Computed values

Compound; Case; Method; Average nearest-neighbor distance [Å]; Film thickness (nucleus to nucleus) [Å]; Shortest interatomic contact [Å]
osbornite (titanium nitride); (1 1 0) face, slab thickness = 8.9 Å; PBEsol; 2.032; 7.373; 1.975